Calculated properties

Formula; Symmetry; Case; Theory; Result
Mg2H2O3; No. 164; -2% uniaxial strain along [11-20]; HSE06+D3; lowest Γ-point phonon frequency excluding acoustic modes (imaginary reported as negative) 150.3 1/cm
BaTa2O6; No. 162; -; HSE06; lowest Γ-point phonon frequency excluding acoustic modes (imaginary reported as negative) 34.04 1/cm
ScHfV2P2; No. 107; -; PET-OMAD-S (machine-learned potential); lowest Γ-point phonon frequency excluding acoustic modes (imaginary reported as negative) 141.5 1/cm
A15 V3Pd; No. 223; -; optPBE-vdW; lowest Γ-point phonon frequency excluding acoustic modes (imaginary reported as negative) 81.42 1/cm
Ca2BiBr; R-3m; -1% uniaxial strain along [0001]; PET-OMat-S (machine-learned potential); lowest Γ-point phonon frequency excluding acoustic modes (imaginary reported as negative) 27.45 1/cm
TiZnGa; No. 187; -; HSEsol; lowest Γ-point phonon frequency excluding acoustic modes (imaginary reported as negative) 83.33 1/cm
ordered AlGaS2.5Se0.5; No. 5; -; SevenNet-l3i5 (machine-learned potential); lowest Γ-point phonon frequency excluding acoustic modes (imaginary reported as negative) 66.42 1/cm
CdTl4Sb4Se; No. 160; -; r2SCAN; lowest Γ-point phonon frequency excluding acoustic modes (imaginary reported as negative) 18.27 1/cm
MoRh2; No. 63; -; SevenNet-l3i5 (machine-learned potential); lowest Γ-point phonon frequency excluding acoustic modes (imaginary reported as negative) 88.74 1/cm
FrRb2TaO4; No. 121; on the lattice of FrK2TaO4; HISS; lowest Γ-point phonon frequency excluding acoustic modes (imaginary reported as negative) -44.39 1/cm
Zr2Sn; No. 140; -; PBEsol; "lowest Γ-point phonon frequency excluding acoustic modes (imaginary reported as negative) 72.59 1/cm; phonon-limited basal-plane resistivity at 300 K 37.25 micro-ohm cm; c-axis ρe-ph at 300 K 17.97 micro-ohm cm; electron-phonon mass enhancement parameter λ 0.226; electronic MFP λe (T = 300 K) 8.335 nm"
CsLi2As; No. 166; -; PBEsol; lowest Γ-point phonon frequency excluding acoustic modes (imaginary reported as negative) 35.16 1/cm
Cs2AsF5; No. 107; -; r2SCAN; lowest Γ-point phonon frequency excluding acoustic modes (imaginary reported as negative) 49.66 1/cm
Tl3SbSe3; No. 160; -; PET-OMAD-S (machine-learned potential); lowest Γ-point phonon frequency excluding acoustic modes (imaginary reported as negative) 28.29 1/cm
NiPt; No. 166; +0.75% biaxial strain in the (10-10) plane; EAM (force field); lowest Γ-point phonon frequency excluding acoustic modes (imaginary reported as negative) 104.9 1/cm
WO3; No. 221; +6.75% shear strain between [001] and [110]; HISS+SOC; lowest Γ-point phonon frequency excluding acoustic modes (imaginary reported as negative) -307.7 1/cm